Simulation summary

## gas-phase reaction AlMe(OH)2 → Al(OH)2 + Me
PBE0-D3(BJ) results
d(Al-C) to the leaving ligand in the reactant: 1.938 Å
total bond order to the leaving ligand (Wiberg-Mayer analysis): 0.82
reciprocal of the compliance constant of the bond that breaks: 243 N/m
net charge on the dissociating ligand in the undissociated reactant from Bader analysis: -0.73 e
non-ZPE-corrected dissociation energy to fragments in their unrelaxed geometries: 390 kJ mol⁻¹